DFT results

NiWO4 [P-421m] was studied in r2SCAN+U, where its theoretical density equals 7.85 g cm⁻³ and its E_compound − E_competing phases equals 37 meV atom⁻¹.

Within r2SCAN meta-GGA, LiCuO2 [P3m1] is found to have a theoretical density of 4.58 g cm⁻³ and an E_coh per atom of 4.00 eV atom⁻¹.

TiV2O7 [C2, monoclinic] was studied in r2SCAN meta-GGA, where its theoretical density equals 2.34 g cm⁻³ and its E_coh per atom equals 6.12 eV atom⁻¹.

ZrTi4Zn2 [I4/mmm, tetragonal] was studied in r2SCAN meta-GGA, where its theoretical density equals 5.71 g cm⁻³, its E_coh per atom equals 4.05 eV atom⁻¹ and its DOS at the Fermi level equals 0.69 per eV per atom.

Within r2SCAN meta-GGA, LaAgBiSb [P4/nmm] is found to have a theoretical density of 8.61 g cm⁻³, an E_compound − E_competing phases of -28 meV atom⁻¹, an E_coh per atom of 3.70 eV atom⁻¹ and a DOS at the Fermi level of 0.22 per eV per atom.

KIrS2 [R-3m] was studied in r2SCAN meta-GGA, where its theoretical density equals 6.12 g cm⁻³ and its E_compound − E_competing phases equals -47 meV atom⁻¹.

Within r2SCAN+rVV10, KVMoO6 [P2_1, monoclinic] is found to have a theoretical density of 3.87 g cm⁻³, an E_compound − E_competing phases of 2 meV atom⁻¹ and an E_coh per atom of 5.59 eV atom⁻¹.

Within r2SCAN+rVV10, RbRuBrF5 [P2_1/m, monoclinic] is found to have a theoretical density of 4.36 g cm⁻³ and an E_coh per atom of 3.79 eV atom⁻¹.

Within r2SCAN meta-GGA, EuNiAl4 [Cmcm] is found to have a theoretical density of 4.99 g cm⁻³, an E_compound − E_competing phases of 5 meV atom⁻¹, an E_coh per atom of 4.03 eV atom⁻¹ and a DOS at the Fermi level of 0.36 per eV per atom.

Within r2SCAN+rVV10, K2CuAuBr6 [P2_1/c, monoclinic] is found to have a theoretical density of 4.65 g cm⁻³, an E_compound − E_competing phases of 8 meV atom⁻¹ and an E_coh per atom of 2.85 eV atom⁻¹.

NaScTe2 [Pnma] was studied in r2SCAN meta-GGA, where its theoretical density equals 4.71 g cm⁻³ and its E_coh per atom equals 3.79 eV atom⁻¹.

PbGeTeS [R3m, rhombohedral] was studied in GGA-PBE, where its theoretical density equals 6.48 g cm⁻³, its E_compound − E_competing phases equals 58 meV atom⁻¹ and its E_coh per atom equals 3.32 eV atom⁻¹.

Within r2SCAN meta-GGA, Mn8Al9Si7 [P4mm, tetragonal] is found to have a theoretical density of 5.05 g cm⁻³, an E_compound − E_competing phases of 31 meV atom⁻¹, an E_coh per atom of 4.07 eV atom⁻¹ and a DOS at the Fermi level of 0.38 per eV per atom.

Sr5In3 [I4/mcm, tetragonal] was studied in GGA-PBE, where its theoretical density equals 4.06 g cm⁻³, its E_compound − E_competing phases equals 9 meV atom⁻¹, its E_coh per atom equals 2.23 eV atom⁻¹ and its DOS at the Fermi level equals 0.97 per eV per atom.

RhAcN [P4_2/mmc, tetragonal] was studied in r2SCAN meta-GGA, where its theoretical density equals 9.81 g cm⁻³, its E_compound − E_competing phases equals -62 meV atom⁻¹, its E_coh per atom equals 5.51 eV atom⁻¹ and its DOS at the Fermi level equals 0.39 per eV per atom.

Within GGA-PBE, cubic VFeSb is found to have a theoretical density of 7.81 g cm⁻³, an E_compound − E_competing phases of -84 meV atom⁻¹ and an E_coh per atom of 4.54 eV atom⁻¹.

PtAuSe3 [C2/m, monoclinic] was studied in r2SCAN+rVV10, where its theoretical density equals 8.67 g cm⁻³, its E_compound − E_competing phases equals 32 meV atom⁻¹ and its E_coh per atom equals 3.88 eV atom⁻¹.

SrPd2Tl [P6_3/mmc, hexagonal] was studied in GGA-PBE, where its theoretical density equals 9.04 g cm⁻³, its E_compound − E_competing phases equals 95 meV atom⁻¹, its E_coh per atom equals 3.16 eV atom⁻¹ and its DOS at the Fermi level equals 0.47 per eV per atom.

Within GGA-PBE, ScTi2AlGe [I4/mmm] is found to have a theoretical density of 4.51 g cm⁻³, an E_coh per atom of 4.96 eV atom⁻¹ and a DOS at the Fermi level of 0.69 per eV per atom.

Within LAK, RbLi2BP2 [I4/mmm, tetragonal] is found to have a theoretical density of 2.21 g cm⁻³.

Within r2SCAN meta-GGA, Mn5Co2Ga [Pmn2_1, orthorhombic] is found to have a theoretical density of 7.32 g cm⁻³, an E_coh per atom of 3.64 eV atom⁻¹ and a DOS at the Fermi level of 0.46 per eV per atom.

Within r2SCAN+rVV10, CoSBr [F-43m, cubic] is found to have a theoretical density of 4.88 g cm⁻³, an E_compound − E_competing phases of 69 meV atom⁻¹ and an E_coh per atom of 3.68 eV atom⁻¹.

Within r2SCAN meta-GGA, TaNiB [Cmcm] is found to have a theoretical density of 12.63 g cm⁻³, an E_compound − E_competing phases of 31 meV atom⁻¹, an E_coh per atom of 6.91 eV atom⁻¹ and a DOS at the Fermi level of 0.33 per eV per atom.

strontium diiodide [I4/m, tetragonal] was studied in r2SCAN+rVV10, where its theoretical density equals 3.42 g cm⁻³, its E_compound − E_competing phases equals 53 meV atom⁻¹ and its E_coh per atom equals 3.51 eV atom⁻¹. Experimentally, SrI2 (Pbca) has a density of 4.55 g/cm³ and a cohesive energy of 234.3 kcal/mol (298 K).